DFT results

formula, case, theory, remark, result
clean tetragonal SrTiO3(001) with SrO as the outermost layer, "etch step *OH + *OH → *O + H2O(g) (H2O forming from OH and a neighbouring OH; once the site has reacted with 2 HF), 1.21 nm² cell", r²SCAN+rVV10, not checked against measurements; other bonds change too; the initial surface may have a lower form, ΔEr to the separated products at the best site found 1.83 eV
CHNH* → HCN* + H* on Ni(111), -, optB88-vdW//rev-vdW-DF2, not checked against measurements, "energy change of the surface reaction, each species adsorbed on its own -0.18 eV"
CH4* → CH3* + H* on Ir(111), -, RPBE//rev-vdW-DF2, not checked against measurements, "energy change of the surface reaction, each species adsorbed on its own 0.22 eV"
*MoO2F2 + *B → *MoO2F + *BF on Mo(110), -, RPBE//rev-vdW-DF2, this method puts whole depositions too far uphill, "energy change of the surface reaction, each species adsorbed on its own -0.71 eV"
"Si(001)-(2×1):Cl surface, apart from the reacting sites", "reaction SiH2(g) → SiH2* (addition to dangling bonds; the Si atom bridges the two sites) at the two atoms of one dimer (bare Si and bare Si), 2.36 nm² cell", HSE06-D3(BJ)//r²SCAN+rVV10 with a CCSD(T) cluster correction, not checked against measurements; a structure isn't fully relaxed, ΔE_rxn from the separated reactants to the product -3.64 eV
(101)-oriented α-cristobalite SiO2 with 4.9 single surface silanol groups per square nanometer, "etch step (*O)3TiF + HF(g) + H2O(g) → (*O)2TiF2···*OH + H2O(g) (HF adding across the Ti-O back bond, with H2O as the proton's relay; Ti in place of the reacting Si atom), 1.63 nm² cell", RPBE//r²SCAN+rVV10, not checked against measurements, "reaction energy from separated reactants to separated products -0.15 eV; ΔE_rxn (separated reactants → separated products, best site found) -0.50 eV; ΔE (separated reactants → adsorbed products) -0.56 eV"
non-crystalline Al2O3 with 7.2 surface OH groups per square nanometer, "reaction [C2H5O]* + Ru(EtCp)2 → EtCp* + [C2H5O]Ru(EtCp) (Ru(EtCp)2 = bis(ethylcyclopentadienyl)ruthenium) at a full inhibitor layer of ethanol (bound by EtOH + OH* → C2H5O* + H2O; 5.4 per nm²), less one molecule per cell,, 1.11 nm² cell", r²SCAN+rVV10, not checked against measurements; one patch of a glass that a learned potential made; the slab has a lower form, reaction energy from the separated reactants to the separated products 3.75 eV
CH3CH2CH* → CH3CH2C* + H* on Ru(10-15), -, RPBE//rev-vdW-DF2, not checked against measurements, "energy change of the surface reaction, each species adsorbed on its own -0.32 eV"
Si2* → 2 Si* on Rh(211), -, rev-vdW-DF2, not checked against measurements; an adsorbate's atoms are at most weakly bonded to each other, "energy change of the surface reaction, each species adsorbed on its own -0.27 eV"
breakdown of CHCHCHCH already adsorbed on N/Ti-terminated TiN(100) into CHCHCH* and CH*, -, r²SCAN+rVV10//rev-vdW-DF2, not checked against measurements, "energy change of the surface reaction, each species adsorbed on its own 1.39 eV"
CH3C(CH2)OH* → CH3C(CH)OH* + H* on Cu(111), -, rev-vdW-DF2, not checked against measurements, "energy change of the surface reaction, each species adsorbed on its own 0.48 eV"
"bare Ge(100), with buckled dimers (p(2×2))", "etch step (*Ge)2(*GeF)GeF → the surface without it + GeF2(g) (GeF2 leaving, with its neighbour's F; once the site has reacted with 1 F2), 1.28 nm² cell", HSE06-D3(BJ)//r²SCAN+rVV10, r2SCAN+rVV10 missed its lab check on desorption; for the first to leave a perfect terrace, overall reaction energy to the desorbed products 3.44 eV; energy of the desorbed gaseous product relative to its adsorbed state 1.09 eV
(110) surface of tungsten carrying 0.9 O per nm² on the terrace, "etch step *WO + *O → WO2(g) (the W is an adatom, and takes O from the terrace), 1.13 nm² cell", r²SCAN+rVV10, not checked against measurements, "overall reaction energy to the desorbed products 6.44 eV; reaction energy to the adsorbed products, before desorption -0.04 eV; energy of the desorbed gaseous product relative to its adsorbed state 6.48 eV; reaction energy to the adsorbed product in its lowest form found -0.44 eV; E_des of the product from its lowest-energy adsorbed state found 6.88 eV"
Al(CH3)ClF(ads) → Al(CH3)F(ads) + Cl(ads) on Al-terminated RuAl(100), -, r²SCAN+rVV10//rev-vdW-DF2, this method puts whole depositions too far uphill, "energy change of the surface reaction, each species adsorbed on its own 0.73 eV"
CH3C(C)(CH3)NH2* → CH3C(C)(CH2)NH2* + H* on Co(0001), -, r²SCAN+rVV10//rev-vdW-DF2, not checked against measurements, "energy change of the surface reaction, each species adsorbed on its own 0.29 eV"
the reaction CCCC* → CCC* + C* on Co/Si-terminated CoSi(100), -, r²SCAN+rVV10//rev-vdW-DF2, not checked against measurements; the surface itself rearranges; the slab's lower magnetic state isn't used, "energy change of the surface reaction, each species adsorbed on its own 0.21 eV"
AlHF* -> AlF* + H* on γ-TiAl(110) with Al termination, -, RPBE//rev-vdW-DF2, this method puts whole depositions too far uphill, "energy change of the surface reaction, each species adsorbed on its own -0.37 eV"
the reaction CHCHCHC* → CHCHC* + CH* on Al-terminated θ-CuAl2(001), -, RPBE//rev-vdW-DF2, not checked against measurements, "energy change of the surface reaction, each species adsorbed on its own -0.51 eV"
NiAl(110) with 1.1 Br per nm² on its terrace, "etch step *NiBr + *Br → NiBr2(g) (the Ni is an adatom, and takes Br from the terrace), 0.92 nm² cell", rev-vdW-DF2//r²SCAN+rVV10, not checked against measurements, "reaction energy to the adsorbed products, before desorption -0.01 eV; reaction energy to the adsorbed product in its lowest form found -0.15 eV"
"SiClCH3(ads) → CH3(ads) + SiCl(ads) on ZrSi2(021) (Si termination, axis order c < a < b)", -, r²SCAN+rVV10//rev-vdW-DF2, not checked against measurements, "energy change of the surface reaction, each species adsorbed on its own -0.60 eV"
CHC(a) → C2(a) + H(a) on the Si-terminated (112) face of the tetragonal polymorph of MoSi2, -, r²SCAN+rVV10//rev-vdW-DF2, not checked against measurements, "energy change of the surface reaction, each species adsorbed on its own 1.11 eV"
the reaction TaCp(CO)4* → Ta(CO)4* + (Cp)* on Si-terminated TaSi2(10-12), -, optB88-vdW//rev-vdW-DF2, this method puts whole depositions too far uphill; the surface itself rearranges, "energy change of the surface reaction, each species adsorbed on its own -0.48 eV"
non-crystalline Si3N4 with 4.3 surface NH2 and 4.3 surface NH per square nanometer, "reaction N-H* + SiH3Me → N-SiH2Me* + H2 (SiH3Me = methylsilane), 1.16 nm² cell", optB88-vdW//r²SCAN+rVV10, not checked against measurements; its edge-sharing tetrahedra may be unusually reactive; one patch of a glass that a learned potential made; the slab has a lower form, reaction energy from the separated reactants to the adsorbed products -0.94 eV; reaction energy from the separated reactants to the separated products -0.82 eV; energy cost of desorbing the volatile by-product 0.11 eV
"otherwise H-covered Si(001)-2×1, with one Ge atom in the nearest like top site that isn't bonded to the site", "reaction Cl* + H* → HCl(g) (recombinative desorption) at the two atoms of one dimer (Si-Cl and Si-H), 2.36 nm² cell", HSE06-D3(BJ)//r²SCAN+rVV10 with a ωB97M-V cluster correction, not checked against measurements, reaction energy ΔEr to the isolated products 3.12 eV
the reaction cyclo[C(C)CCHCHCH]* → CCHCHCHCC* on Al/Sc-terminated Al3Sc(111), -, rev-vdW-DF2, not checked against measurements, "energy change of the surface reaction, each species adsorbed on its own 0.57 eV"
OH-terminated a-MoO3 (4.1 OH/nm²) as a model for molybdenum native oxide, "reaction O-H* + HfCl4 → O-HfCl3* + HCl at a full inhibitor layer of butanethiol (bound by BuSH + OH* → C4H9S* + H2O; 4.1 per nm²), less one molecule per cell,, 1.46 nm² cell", r²SCAN+rVV10, not checked against measurements; one patch of a glass that a learned potential made; the separated products may be too high, reaction energy from the separated reactants to the separated products -0.15 eV
non-crystalline Ta2O5 with 4.7 surface OH groups per square nanometer, "reaction O-H* + HfCp2Me2 → O-Hf(C5H5)2Me* + CH4 (HfCp2Me2 = bis(cyclopentadienyl)dimethylhafnium), 1.27 nm² cell", optB88-vdW//r²SCAN+rVV10, not checked against measurements; one patch of a glass that a learned potential made; the slab has a lower form, reaction energy from the separated reactants to the adsorbed products -3.31 eV; reaction energy from the separated reactants to the separated products -3.01 eV; energy cost of desorbing the volatile by-product 0.30 eV